Q: What does optB88-vdW give for substitutional Al on the Ge site (Al_Ge) in Ca3PdGa3Ge2 (P31m) (1/6 substitution) (remark: doubtful: it includes the strain energy of another functional's geometry)?
A: The ΔE_sub is 0.8 eV.

Q: What does MACE-MPA-0 (machine-learned potential) give for Ge substituting for Al in B2 PdAl (Pm-3m) (1 in 16)?
A: The ΔE_sub is 1.3 eV.

Task: estimate the r²SCAN+D3(BJ) result for substitutional Ag on the Pt site (Ag_Pt) in LaPtAs (P63/mmc) (1/8 substitution).
Answer: ΔE_sub 1.6 eV

Task: estimate the r²SCAN+rVV10 result for substitutional Sc on the Ti site (Sc_Ti) (10-fold site) in Ti3Cu4 (I4/mmm) (1/15 substitution).
Answer: ΔE_sub -0.1 eV

Q: What does DFT (LDA) give for substitutional Br on the Cl site (Br_Cl) in SrH4O2Cl2 (C2/c) (1/8 substitution) (remark: doubtful: it includes the strain energy of another functional's geometry)?
A: The ΔE_sub is 0.5 eV.

Q: What does DFT-PBEsol give for substitutional Au on the Ni site (Au_Ni) (6-fold site) in CaNi5In (C2/m) (1/30 substitution)?
A: The ΔE_sub is -0.3 eV.

Task: estimate the r²SCAN-L result for substitutional Cd on the Sn site (Cd_Sn) in In6Sn (R-3) (1/5 substitution) (remark: doubtful: it includes the strain energy of another functional's geometry).
Answer: ΔE_sub 0.0 eV

Task: estimate the r²SCAN+SOC result for substitutional Si on the As site (Si_As) (site 1 of 2) in ordered AlP0.5As0.5 (C222) (1/12 substitution) (remark: doubtful: it includes the strain energy of another functional's geometry).
Answer: ΔE_sub 2.7 eV

Q: What does DFT (LDA) give for substitutional In on the Sn site (In_Sn) in Ni3Sn-type Mn3Sn (1/6 substitution) (remark: doubtful: it includes the strain energy of another functional's geometry)?
A: The ΔE_sub is -1.3 eV.

Task: estimate the rVV10 result for substitutional Mn on the Si site (Mn_Si) in Nb3Si2 (P4/mbm) (1/12 substitution) (remark: doubtful: it includes the strain energy of another functional's geometry).
Answer: ΔE_sub 1.3 eV

Task: estimate the DFT-HSE06 result for substitutional Mg on the Pt site (Mg_Pt) in Cu3Au-type MnPt3 (1/24 substitution) (remark: doubtful: it includes the strain energy of another functional's geometry).
Answer: ΔE_sub -1.0 eV

Q: What does r²SCAN+D3(BJ)-ATM give for Sn substituting for Ga in AgZn2GaSe4 (Pm) (1 in 4)?
A: The ΔE_sub is 1.2 eV.

Task: estimate the DFT-r2SCAN result for substitutional Zn on the Fe site (Zn_Fe) in MnFeIrAl (R3m) (1/8 substitution) (remark: doubtful: it includes the strain energy of another functional's geometry).
Answer: ΔE_sub -0.6 eV

Q: What does rVV10 give for Ru substituting for Zr in ZrSe3 (P21/m) (1 in 8)?
A: The ΔE_sub is 4.6 eV.

Q: What does DFT (LDA) give for substitutional Sn on the Ge site (Sn_Ge) in L12 Ni3Ge (1/8 substitution) (remark: doubtful: it includes the strain energy of another functional's geometry)?
A: The ΔE_sub is 0.9 eV.

Task: estimate the SevenNet-l3i5 (machine-learned potential) result for P substituting for As in La4GeAs2 (I-42d) (1 in 8).
Answer: ΔE_sub 0.0 eV

Q: What does DFT-HSE06 give for substitutional Bi on the Ge site (Bi_Ge) (site 1 of 2) in Ag4CdGe2S7 (Cc) (1/4 substitution) (remark: doubtful: it includes the strain energy of another functional's geometry)?
A: The ΔE_sub is 1.9 eV.

Q: What does DFT (LDA) give for Hf substituting for W in VWCr2 (P4/mmm) (1 in 8) (remark: doubtful: it includes the strain energy of another functional's geometry)?
A: The ΔE_sub is 0.7 eV.

Task: estimate the DFT-HSE06 result for substitutional Zr on the La site (Zr_La) in NaLaFeWO6 (P21) (1/4 substitution).
Answer: ΔE_sub 1.6 eV

Task: estimate the rMS-RPBEl result for Ra substituting for K in K2AgCuTe2 (P-6m2) (1 in 8) (remark: doubtful: it includes the strain energy of another functional's geometry).
Answer: ΔE_sub -0.1 eV

Task: estimate the DFT-PBEsol result for P substituting for C (next to 3 Nb and 3 Zr) in ZrNb3Al2C2 (P3m1) (1 in 8).
Answer: ΔE_sub 1.1 eV

Task: estimate the r²SCAN+D3(BJ) result for substitutional Ge on the O site (Ge_O) in rhombohedral barium titanium oxide (1/21 substitution) (remark: doubtful: it includes the strain energy of another functional's geometry).
Answer: ΔE_sub 9.9 eV

Q: What does DFT-r2SCAN give for Zn substituting for Al (site 2 of 7) in Hf5Al11 (P4mm) (1 in 22)?
A: The ΔE_sub is 0.1 eV.

Task: estimate the HSE06+D3(BJ) result for Bi substituting for Hf in HfTe (P4/nmm) (1 in 16) (remark: doubtful: it relaxed to a cell whose proportions differ from the given one's by over 8%).
Answer: ΔE_sub 2.4 eV

Q: What does DFT-r2SCAN give for substitutional Au on the Zn site (Au_Zn) (4-fold site) in La2ScZn3Ga4 (C222) (1/9 substitution)?
A: The ΔE_sub is -0.8 eV.

Task: estimate the DFT-PBEsol result for Si substituting for P (next to 4 In) in InGaP2 (P-4m2) (1 in 12).
Answer: ΔE_sub 1.5 eV

Task: estimate the DFT-PBEsol result for substitutional Cu on the Ag site (Cu_Ag) in K2AuAgO4 (Pm) (1/4 substitution).
Answer: ΔE_sub -1.1 eV

Task: estimate the DFT (LDA) result for substitutional P on the Sb site (P_Sb) in Ga5AlAs5Sb (Cm) (1/4 substitution) (remark: doubtful: it includes the strain energy of another functional's geometry).
Answer: ΔE_sub -0.7 eV

Q: What does vdW-DF3-opt1 give for substitutional Pt on the Pb site (Pt_Pb) in lead(IV) oxide (PbO2) (Pnma) (1/8 substitution) (remark: doubtful: it includes the strain energy of another functional's geometry)?
A: The ΔE_sub is 0.6 eV.

Task: estimate the DFT (LDA) result for substitutional Zn on the Al site (Zn_Al) (site 2 of 4) in ordered AlTe0.5Se0.5 (P3m1) (1/16 substitution) (remark: doubtful: it includes the strain energy of another functional's geometry).
Answer: ΔE_sub 0.8 eV

Task: estimate the DFT-HSE06 result for substitutional Mn on the Ni site (Mn_Ni) (8-fold site) in Y2Ni3TiGe4 (P-4m2) (1/12 substitution) (remark: doubtful: it includes the strain energy of another functional's geometry).
Answer: ΔE_sub 2.3 eV

Q: What does DFT-PBEsol give for substitutional Si on the P site (Si_P) (site 3 of 4) in In4P2AsSb (Cm) (1/8 substitution)?
A: The ΔE_sub is 1.3 eV.